[hybrid DFT (HSE06)] β-HgB₄O₇: atomic volume = 8.2 A^3/atom
[Boltzmann equation in r²SCAN+rVV10, with Te's mass set to 79] monoclinic Mg₃Te₂S [Cc], temperature: 300, grain: 20, mass of: Te, mass: 79.0: coherence fraction κC/(κP + κC) at 300 K from r2SCAN BTE calculations with one element's mass modified = 1.46 %, Γ_4ph/Γ_total of heat-carrying phonons at 300 K (r2SCAN, BTE, mass of one element changed) = 12.2 %, Λ50 at 300 K (phonon BTE, r2SCAN, mass of one element changed) = 123.1 nm, lattice thermal conductivity along the a axis at 300 K from the Boltzmann transport equation in r2SCAN with the atomic mass of one element changed = 8.98 W m-1 K-1, r2SCAN lattice thermal conductivity κ_lat in the b direction at 300 K from the Boltzmann transport equation with one element's mass altered = 7.70 W m-1 K-1, lattice thermal conductivity along the c axis at 300 K (BTE, r2SCAN, one element's mass modified) = 8.96 W m-1 K-1
[DFT (r2SCAN)] tetragonal BaH(OH) [P4/nmm], (001) surface plane: E_surf = 0.46 J/m²
[DFT (r2SCAN)] cubic Ho₄NiGa₁₂ [Im3̄m]: hyperbolic bandwidth = 0.00 eV, chroma in the L*a*b* color space = 1, L* value = 85, a* value = -1, CIE b* = 0.0, minimum plasma energy over polarizations = 3.50 eV